Calculated properties

We ran PET-OMat-S (machine-learned potential) on Mg4Ag5Zn (space group P4/mmm) and found that its VRH shear modulus G is 27.21 GPa, its VRH Young's modulus is 71.78 GPa, its elastic modulus C11 is 81.28 GPa, its elastic modulus C12 is 58.88 GPa, its elastic modulus C13 is 58.22 GPa and its elastic modulus C33 is 81.22 GPa.
We ran r2SCAN-L on FeAgS2 (space group I-42d, #122) and found that its largest atomic spin magnetic moment is 3.250 Bohr magnetons.
We ran DFT-HSE06 on ZnMg2Si (space group Amm2, #38) (remark: doubtful: it includes the strain energy of another functional's geometry) and found that its E_f is -0.04 eV atom⁻¹.
When MoVO5(010) surface (space group Cm, #8) (film 5.6 angstroms in thickness) is calculated with DFT-PBEsol, the density of states N(E) averaged over approximately EF ± 0.2 eV is 0.237 states/eV per atom.
When the (101) surface of YSeF (space group P4/nmm) (10.1 Å film) is calculated with DFT-r2SCAN, the specific surface energy is 0.85 J/m².
When AlFeLa2O6 (space group I4/m, #87) is calculated with WC (remark: not the ground state), the largest atomic spin magnetic moment is 4.003 Bohr magnetons.
When Ti substituting for Zn in stannite Cu2ZnSiTe4 (space group I-42m) (1 in 5) is calculated with r2SCAN0, the total magnetization of the cell is 2 Bohr magnetons and the largest atomic spin magnetic moment is 1.603 Bohr magnetons.
When a neutral silicon vacancy defect (Vac_Si) in Ga2Ni5Si (space group I4/mmm, #139) (32-site supercell, all Δμ = 0 relative to the elemental phases) is calculated with DFT-HSE06 (remark: doubtful: it includes the strain energy of another functional's geometry), the formation enthalpy is 3.52 eV.
When Cs2AsF5(100) surface (space group I4mm, #107) (film 9.9 angstroms in thickness) is calculated with SevenNet-0+D3(BJ) (machine-learned potential), the specific surface energy is 0.27 J/m².
We ran DFT-r2SCAN on a neutral oxygen vacancy defect (Vac_O) (next to 2 Ti) in Ti2Mg2SrO7 (space group Imm2, #44) (24-site supercell, all Δμ = 0 relative to the elemental phases) and found that its formation enthalpy is 6.39 eV.
We ran DFT-r2SCAN on an antimony-for-silicon substitution (Sb_Si) (4-fold site) in Zn4CuCa2Si3 (space group C222, #21) (1 in every 9 substituted) and found that its density of states N(E) averaged over approximately EF ± 0.4 eV is 0.240 states/eV per atom.
We ran DFT (LDA) on TaSrF7(010) surface (space group P21/m, #11) (film 14.4 angstroms in thickness) and found that its E_vac − E_CBM is 4.15 eV.
When ScGe (space group Pnma, #62) is calculated with DFT-PBEsol, the volume is 18.6 Å^3/atom.
When ZnP2 (space group Pna21, #33) is calculated with TASK, the median optical transition energy is 5.537 eV.
We ran PET-OMat-S (machine-learned potential) on Hf3ZrMn2GaSb2 (space group Amm2) (remark: not the ground state) and found that its Debye temperature from elastic constants is 204.4 K.
We ran DFT-PBEsol on a lead-for-silver substitution (Pb_Ag) (next to 4 Ag, 5 Al and 4 Cu) in Al3CuAg3 (space group I4mm, #107) (1 in every 15 substituted) and found that its density of states N(E) averaged over approximately EF ± 0.4 eV is 0.338 states/eV per atom.
When Sn6AuNi(10-10) surface (space group R-3, #148) (film 3.7 angstroms in thickness) is calculated with DFT-r2SCAN, the specific surface energy is 0.48 J/m².
We ran DFT-PBEsol on Mo substituting for V in Ta2VO6 (space group P42/mnm) (1 in 4) (remark: not the ground state; doubtful: the moment doesn't fit the electron count, so bands are partly filled on this k-mesh) and found that its total magnetization of the cell is 6.333 Bohr magnetons and its largest atomic spin magnetic moment is 1.906 Bohr magnetons.
We ran DFT-HSE06 on a chlorine-for-fluorine substitution (Cl_F) (2-fold site) in YSrF5 (space group C2/c, #15) (1 in every 20 substituted) and found that its calculated largest Eg near the Fermi energy is 8.304 eV and its calculated energy gap between occupied and unoccupied states is 8.304 eV.
When IrTaTi2(110) surface (space group P4/mmm, #123) (film 8.7 angstroms in thickness) is calculated with HSE03 (remark: doubtful: it includes the strain energy of another functional's geometry), the specific surface energy is 2.30 J/m².
We ran r2SCAN-L on a neutral tantalum vacancy defect (Vac_Ta) in SnTaSe2 (space group P63/mmc, #194) (32-site supercell, all Δμ = 0 relative to the elemental phases) (remark: doubtful: it includes the strain energy of another functional's geometry) and found that its formation enthalpy is 3.20 eV.
We ran DFT-PBEsol on BiSn2Au(11-20) surface (space group R-3m, #166) (film 8.5 angstroms in thickness) and found that its specific surface energy is 0.55 J/m².
We ran r2SCAN+D3(BJ) on a neutral tungsten vacancy defect (Vac_W) in WTaS4 (space group P-6m2, #187) (periodic cell with 24 atoms) and found that its average outward displacement of the defect's nearest neighbors is 0.055 Å and its largest displacement of a host atom is 0.106 Å.
Experiment gives PbO2 (P42/mnm) a = 4.946, c = 3.379 Å (rutile). We ran DFT-r2SCAN on β-PbO2 and found that its a-axis lattice constant is 4.986 Å and its cell parameter along the c axis is 3.403 Å.
When a (001) film of Cu3Au2 (thickness ≈ 15 Å, Pd substituted for the outermost Au) is calculated with DFT-PBEsol, the calculated Eg is 0.00 eV.
We ran DFT-PBEsol on Zn4Pd2Y(100) surface (space group P42/mnm, #136) (film 3.7 angstroms in thickness) and found that its work function is 3.91 eV.
We ran DFT-HSE06 on a neutral Pt-on-Rh antisite in CdPtRh2O6 (space group Cmmm) (30-atom cell, from the pure elements) (remark: doubtful: it includes the strain energy of another functional's geometry) and found that its formation enthalpy is 0.21 eV.
We ran DFT-PBEsol on In3Sc6CdMg2 (space group C2/m, #12) and found that its incompressibility is 67 GPa.
We ran DFT-r2SCAN on Sn4Ti7 (space group C2/m, #12) and found that its a-axis lattice constant is 9.875 Å, its unit-cell edge length b is 5.700 Å and its cell parameter along the c axis is 8.101 Å.
We ran r2SCAN+SOC on TcRb2Cl6 (space group Fm-3m, #225) and found that its density of states N(E) averaged over approximately EF ± 0.4 eV is 0.844 states/eV per atom.
When a neutral niobium vacancy defect (Vac_Nb) (site 1 of 2) in NbC (space group P63/mmc, #194) (48-atom host supercell, Nb-rich regime) is calculated with DFT-PBEsol, the formation enthalpy is 5.13 eV.
When a neutral As vacancy (site 2 of 3) in Ga4AlN2As3 (space group R3m) (30-atom cell, from the pure elements) is calculated with DFT-HSE06 (remark: doubtful: it includes the strain energy of another functional's geometry), the formation enthalpy is 2.04 eV.